Simulation summary

We ran SevenNet-l3i5 (machine-learned potential) on KInF3 in R-3 and found that its Hill shear modulus is 10.63 GPa, its Hill Young's modulus E_H is 28.47 GPa, its c11 is 50.45 GPa, its c12 is 28.17 GPa, its c13 is 19.83 GPa and its c33 is 36.82 GPa. We ran PET-OMAD-S (machine-learned potential) on magnesium monosulfide in Cmc2₁, orthorhombic and found that its Hill shear modulus is 15.43 GPa, its Hill Young's modulus E_H is 42.36 GPa, its Poisson's ratio (Hill) is 0.373, its longitudinal wave velocity of the polycrystalline aggregate is 6.058 km/s, its polycrystalline transverse sound velocity is 2.725 km/s and its Debye temperature from elastic wave velocities is 324.0 K. When MnFe₂Ni₃ in C2/m, monoclinic is calculated with MEAM (force field), the Hill shear modulus is 64.92 GPa, the Hill Young's modulus E_H is 173.4 GPa, the Poisson's ratio (Hill) is 0.336, the longitudinal wave velocity of the polycrystalline aggregate is 5.648 km/s, the polycrystalline transverse sound velocity is 2.809 km/s and the Debye temperature from elastic wave velocities is 415.4 K. We ran DFT-HSE06 on BaCa₂PSb in P4mm, tetragonal and found that its Hill shear modulus is 11.89 GPa, its Hill Young's modulus E_H is 31.22 GPa, its c11 is 61.45 GPa, its c12 is 11.91 GPa, its c13 is 22.29 GPa and its c33 is 27.86 GPa. We ran MACE-MPA-0 (machine-learned potential) on Zr₃PdAu₂Zn₃ in P-62m, hexagonal and found that its Hill shear modulus is 34.82 GPa, its Hill Young's modulus E_H is 95.05 GPa, its c11 is 185.6 GPa, its c12 is 94.33 GPa, its c13 is 108.2 GPa and its c33 is 112.2 GPa. When BaCaZn₄O₆ in C2/m, monoclinic is calculated with MACE-MPA-0 (machine-learned potential), the Hill shear modulus is 52.31 GPa, the Hill Young's modulus E_H is 136.6 GPa, the Γ-point frequency of the computational cell's topmost phonon branch is 526.6 cm-1, the Poisson's ratio (Hill) is 0.305, the longitudinal wave velocity of the polycrystalline aggregate is 5.752 km/s and the polycrystalline transverse sound velocity is 3.044 km/s. When scandium orthotantalate in Pmn2₁, orthorhombic is calculated with DFT-PBEsol, the Hill shear modulus is 24.81 GPa, the Hill Young's modulus E_H is 69.31 GPa, the Poisson's ratio (Hill) is 0.397, the longitudinal wave velocity of the polycrystalline aggregate is 5.912 km/s and the polycrystalline transverse sound velocity is 2.445 km/s. We ran PET-OMAD-S (machine-learned potential) on Zn₆S₅Se in C222, orthorhombic and found that its Hill shear modulus is 32.59 GPa, its Hill Young's modulus E_H is 85.14 GPa, its Poisson's ratio (Hill) is 0.306, its longitudinal wave velocity of the polycrystalline aggregate is 5.130 km/s, its polycrystalline transverse sound velocity is 2.711 km/s and its Debye temperature from elastic wave velocities is 334.0 K. We ran PET-OMat-S (machine-learned potential) on In₆P₄SbAs in Pm, monoclinic and found that its Hill shear modulus is 27.57 GPa, its Hill Young's modulus E_H is 70.07 GPa, its Γ-point frequency of the computational cell's topmost phonon branch is 307.1 cm-1, its E_mix (ref. In₃P₂As and In₃P₂Sb, both Pmm2) is 1.236 meV/atom, its Poisson's ratio (Hill) is 0.271 and its empirically predicted hardness H_V is 4.163 GPa. When Be2Si2PAs3 in C2 is calculated with DFT-PBEsol, the Hill shear modulus is 61.41 GPa, the Hill Young's modulus E_H is 148.8 GPa and the Poisson's ratio (Hill) is 0.212. When Pt₈CoAuZn₆ in Cmmm, orthorhombic is calculated with SevenNet-l3i5 (machine-learned potential), the Hill shear modulus is 45.12 GPa, the Hill Young's modulus E_H is 125.3 GPa, the Γ-point frequency of the computational cell's topmost phonon branch is 220.5 cm-1, the E_mix (ref. Pt₄AuZn₃ and Pt₄CoZn₃, both I4/mmm) is 11.76 meV/atom, the Poisson's ratio (Hill) is 0.389 and the longitudinal wave velocity of the polycrystalline aggregate is 4.004 km/s. We ran vdW-DF2 on Na₂LaYS₄ in P2/m, monoclinic and found that its Hill shear modulus is 25.55 GPa, its Hill Young's modulus E_H is 63.54 GPa, its Poisson's ratio (Hill) is 0.243, its longitudinal wave velocity of the polycrystalline aggregate is 4.778 km/s, its polycrystalline transverse sound velocity is 2.783 km/s and its Debye temperature from elastic wave velocities is 313.1 K.